DFT results

Crystal & System & Functional & Remark & Result \\
\hline
rutile-type TiO$_{2}$ with 1 Sn substituted for Ti per 8 formula units & (001)-oriented film under +2% biaxial strain, space group P1 & r2SCAN+rVV10 & not checked against measurements & effective CN of Sn atoms 6; maximum displacement of tin atoms from their ideal sites 0.01 Å; maximum displacement of oxygen atoms from their ideal sites 0.09 Å \\
Sn-substituted Ruddlesden-Popper Sr$_{2}$TiO$_{4}$ (1 Sn on Ti sites per 4 f.u.) & unstressed P4/m structure & r2SCAN+rVV10 & not checked against measurements & effective CN of Sn atoms 6; maximum displacement of tin atoms from their ideal sites 0.00 Å; mean Ti–X distance (X = bonded atom) 1.954 Å; d$_{min}$ of Ti bonds 1.912 Å; effective CN of Ti atoms 6; maximum displacement of titanium atoms from their ideal sites 0.00 Å \\
Ruddlesden-Popper phase Ba$_{4}$Sn$_{3}$O$_{10}$ & unstressed I4/mmm structure & r2SCAN+rVV10 & not checked against measurements & effective CN of Sn atoms 6; maximum displacement of tin atoms from their ideal sites 0.02 Å; maximum displacement of oxygen atoms from their ideal sites 0.02 Å \\
Sn-doped t-HfO$_{2}$ (P42/nmc, 3.12% Sn on cation sites) & σ = 0, single SQS configuration, Hf$_{31}$SnO$_{64}$ & r2SCAN+rVV10 & - & average effective coordination number of Sn 5.4; average length of bonds to Sn 2.054 Å; average effective coordination number of Hf 6.6; average length of bonds to Hf 2.138 Å; average effective coordination number of O 3.3; average length of bonds to O 2.135 Å \\
monoclinic (P21/c) HfO2 with Sn on 18.8% of the cation sites & stress-free, one quasi-random Hf26Sn6O64 cell & r2SCAN+rVV10 & - & average effective coordination number of Sn 6.3; average length of bonds to Sn 2.097 Å; average effective coordination number of Hf 6.6; average length of bonds to Hf 2.123 Å; average effective coordination number of O 3.4; average length of bonds to O 2.121 Å \\
superlattice built from repeated rutile TiO$_{2}$/SnO$_{2}$ (100) bilayers & stacking: 3/3 cation planes, applied stress: none, space group: P2 & r2SCAN+rVV10 & not checked against measurements & effective CN of Sn atoms 6; maximum displacement of tin atoms from their ideal sites 0.11 Å; maximum displacement of oxygen atoms from their ideal sites 0.15 Å \\
P42/nmc-phase ZrO$_{2}$ with 3.12% Sn cation substitution and uncompensated vacancies on 3.12% of the O sites & σ = 0, single SQS configuration, Zr$_{31}$SnO$_{62}$ & r2SCAN+rVV10 & - & average effective coordination number of Sn 3.7; average length of bonds to Sn 2.332 Å; average effective coordination number of Zr 6.5; average length of bonds to Zr 2.147 Å; average effective coordination number of O 3.3; average length of bonds to O 2.150 Å \\
monoclinic HfO$_{2}$, space group P21/c, with Sn substituted on 25% of the cation sublattice & σ = 0, single SQS configuration, Hf$_{24}$Sn$_{8}$O$_{64}$ & r2SCAN+rVV10 & - & average effective coordination number of Sn 6.1; average length of bonds to Sn 2.084 Å; average effective coordination number of Hf 6.5; average length of bonds to Hf 2.117 Å; average effective coordination number of O 3.3; average length of bonds to O 2.113 Å \\
perovskite compound BaSnO$_{3}$ & (110) film at -2% biaxial strain, space group Cmmm & r2SCAN+rVV10 & not checked against measurements; functionals give different space groups & effective CN of Sn atoms 6; maximum displacement of tin atoms from their ideal sites 0.00 Å; maximum displacement of oxygen atoms from their ideal sites 0.00 Å \\
P42/nmc-phase HfO$_{2}$ with 3.12% Sn cation substitution and uncompensated vacancies on 3.12% of the O sites & σ = 0, single SQS configuration, Hf$_{31}$SnO$_{62}$ & r2SCAN+rVV10 & - & average effective coordination number of Sn 3.6; average length of bonds to Sn 2.344 Å; average effective coordination number of Hf 6.4; average length of bonds to Hf 2.125 Å; average effective coordination number of O 3.3; average length of bonds to O 2.129 Å \\
monoclinic (P21/c) HfO2 with Sn on 6.25% of the cation sites & clamped to the polar phase's (111) plane at -2% biaxial strain, in its own lowest orientation, one quasi-random Hf30Sn2O64 cell & r2SCAN+rVV10 & the monoclinic phase is strongly distorted & average effective coordination number of Sn 5.9; average length of bonds to Sn 2.061 Å; average effective coordination number of Hf 6.4; average length of bonds to Hf 2.107 Å; average effective coordination number of O 3.3; average length of bonds to O 2.108 Å \\
polar orthorhombic (Pca21) HfO2 with Sn on 12.5% of the cation sites & stress-free, one quasi-random Hf28Sn4O64 cell & r2SCAN+rVV10 & - & average effective coordination number of Sn 6.5; average length of bonds to Sn 2.114 Å; average effective coordination number of Hf 6.8; average length of bonds to Hf 2.131 Å; average effective coordination number of O 3.4; average length of bonds to O 2.128 Å \\